{"formula": "Si(100)-(2×1), with one H on each dimer atom versus amorphous SiO2 with 4.1 OH per nm²", "case": "initial uptake of tricarbonyl(trimethylenemethane)ruthenium after the inhibitor (dimethylamino)trimethylsilane (100 Pa; a full layer wherever it stays), precursor at 10 Pa", "xc": "transition-state theory on r2SCAN+rVV10 (no better than guessing on published processes)", "remark": "this method missed its lab check on sticking probabilities; first steps on ideal surfaces, not a film's selectivity; one patch of a glass that a learned potential made; the limits are for a further step that takes 1 s or no time; the reference surface relaxed to a lower form; the slab has a lower form; this approach missed its lab check on selectivity; uptake on H-terminated Si is rough; uptake on SiO2 is rough", "lower bound on log10 of the ratio of the uptake rate on H-terminated Si to that on SiO2 at 150 °C": 16.1, "lower bound on log10 of the ratio of the uptake rate on H-terminated Si to that on SiO2 at 250 °C": 13.5, "upper limit at 150 °C of log10(uptake rate on H-terminated Si / uptake rate on SiO2)": 19.8, "upper limit at 250 °C of log10(uptake rate on H-terminated Si / uptake rate on SiO2)": 18.4}